First-principles data

compound  space group  system  functional  remark  result
NiAl  Pm-3m  cleavage along the (100) plane, 2.86 Å × 5.72 Å simulation cell, separated along a stepped cut  DFT-r2SCAN  not checked against measurements; r2SCAN probably overstates the clean faces' magnetism  relaxed cleavage energy (sum over both faces, most stable structure found in r2SCAN) 5.04 J m-2
Cu  Fm-3m  cleavage along the (100) plane, fracture between adjacent planes of atoms initially 1.79 Å apart  r²SCAN+rVV10 on r²SCAN geometries  not checked against measurements  relaxed work of separation W_sep in the 1×1 surface cell (both surfaces combined) 4.08 J m-2; sum of the unrelaxed surface energies of the two cleavage faces (γ1 + γ2) 4.12 J m-2; σ_max of the rigid traction–separation curve (estimated at the r²SCAN peak position) 25.3 GPa
NaCl  Fm-3m  cleavage along the (210) plane, separated between two adjacent mixed Na–Cl layers, originally 1.25 Å apart  DFT-r2SCAN  not checked against measurements  relaxed work of separation W_sep in the 1×1 surface cell (both surfaces combined) 0.649 J m-2; sum of the unrelaxed surface energies of the two cleavage faces (γ1 + γ2) 0.713 J m-2; maximum traction under rigid separation 4.16 GPa; crack opening at the maximum of the traction–separation curve 0.6 angstrom; rigid separation energy per cut bond 0.26 eV
C  Fd-3m  cleavage along the (111) plane, fracture between adjacent planes of atoms initially 1.54 Å apart  HSE06 on r²SCAN geometries  not checked against measurements; may be of another magnetic state  relaxed work of separation W_sep in the 1×1 surface cell (both surfaces combined) 10.60 J m-2
WSi2  I4/mmm  cleavage on the (101) plane, C11b structure, cut between atomic planes 0.98 Å apart, with Si outermost on both sides  r²SCAN+rVV10 on r²SCAN geometries  not checked against measurements  relaxed work of separation W_sep in the 1×1 surface cell (both surfaces combined) 5.13 J m-2; sum of the unrelaxed surface energies of the two cleavage faces (γ1 + γ2) 5.43 J m-2; σ_max of the rigid traction–separation curve (estimated at the r²SCAN peak position) 42.6 GPa
Al  Fm-3m  cleavage fracture along a (111) sheet of H_i defects, 29.04 H atoms/nm² (2 per primitive in-plane cell), charge-neutral supercell, cleaved between atomic layers 2.30 Å apart  r²SCAN+rVV10 on r²SCAN geometries  not checked against measurements; the guests by themselves already part the crystal  relaxed work of separation W_sep (both surfaces combined) -0.147 J m-2
Fe  Im-3m  (110) cleavage through a layer of substitutional Cu on Fe sites, 4.55 Cu atoms/nm² (1 per 4 primitive surface cells), charge-neutral supercell, cleaved between atomic layers 1.97 Å apart  r²SCAN+rVV10 on rescaled PBEsol geometries  not checked against measurements  relaxed work of separation W_sep (both surfaces combined) 5.27 J m-2
Co  P63/mmc  cleavage through a sheet of interstitial H in the (0001) plane, 9.56 H per nm² or 1 per 2 primitive cells of the plane, neutral cell, cut between atomic planes 1.98 Å apart  DFT-PBEsol  not checked against measurements  relaxed work of separation W_sep (both surfaces combined) 4.16 J m-2